Simulation summary

Task: estimate the DFT (r2SCAN) result for trigonal Ga1 In6 Sr2 (P-3m1) (fixed Sr2In6Sn cell) (remark: doubtful).
Answer: density of states within about 0.2 eV of the Fermi energy 0.392 states/eV per atom

Task: estimate the hybrid DFT (HSE06) result for tetragonal Nb1 Sb1 Zr2 (P4/mmm).
Answer: density of states within about 0.2 eV of the Fermi energy 0.403 states/eV per atom and mean Fermi speed 5.518 10⁵ m/s

Q: What does hybrid DFT (HSE06) give for hexagonal Pd1 Si1 Ti1 (P-62m)?
A: The density of states within about 0.2 eV of the Fermi energy is 0.388 states/eV per atom, the G_VRH is 81.11 GPa, the VRH-averaged elastic modulus E is 211.7 GPa, the E − E(Pnma) is 45.62 meV/atom, the Poisson's ratio from the Hill-averaged bulk and shear moduli is 0.305 and the longitudinal sound speed in the polycrystalline material is 6.475 km/s.

Q: What does LDA (VWN) give for monoclinic Pt2 Ta1 Te6 (C2/m)?
A: The density of states within about 0.2 eV of the Fermi energy is 0.644 states/eV per atom.

Task: estimate the AM05 result for rhombohedral Ge1 Mn3 Ta2 (R-3m) (120° magnetically ordered state).
Answer: density of states within about 0.2 eV of the Fermi energy 1.442 states/eV per atom, maximum atom-resolved spin moment 0.822 μ_B and E − E(FM start) 54.07 meV per Mn atom

Task: estimate the r²SCAN+D3(BJ) result for orthorhombic As1 B3 In2 N4 (Imm2).
Answer: density of states within about 0.2 eV of the Fermi energy 0.200 states/eV per atom

Q: What does GAM give for tetragonal Cd1 Cu2 O2 Se2 Sr2 (I4/mmm) (fixed Sr2Cu2ZnO2Se2 cell)?
A: The density of states within about 0.2 eV of the Fermi energy is 0.019 states/eV per atom.

Task: estimate the HSE06+D3(BJ) result for trigonal P1 S2 (P-3m1).
Answer: density of states within about 0.2 eV of the Fermi energy 0.250 states/eV per atom and mean Fermi speed 8.389 10⁵ m/s

Q: What does DFT (PBEsol) give for monoclinic Au1 Ni3 Sb1 Sn2 (Cm) (biaxially strained by +2% in the (001) plane)?
A: The density of states within about 0.2 eV of the Fermi energy is 0.475 states/eV per atom, the energy relative to the unstrained structure is 6.813 meV/atom and the average of the two in-plane principal stresses (tension taken as positive) is 3.213 GPa.

Q: What does HISS give for AgCu2Al4 (R-3m) (on the lattice of AgCu2Sn4)?
A: The density of states within about 0.2 eV of the Fermi energy is 0.303 states/eV per atom.

Q: What does MS2 give for D019 Ti3In (P63/mmc) (+1% biaxial strain in the (0001) plane)?
A: The density of states within about 0.2 eV of the Fermi energy is 0.901 states/eV per atom.

Q: What does DFT (r2SCAN) give for tetragonal Ge2 Mo1 V2 (P4/mbm) (biaxially strained by +2% in the (110) plane, cell otherwise fixed)?
A: The density of states within about 0.2 eV of the Fermi energy is 0.836 states/eV per atom, the energy relative to the unstrained structure is 14.33 meV/atom and the average of the two in-plane principal stresses (tension taken as positive) is 7.633 GPa.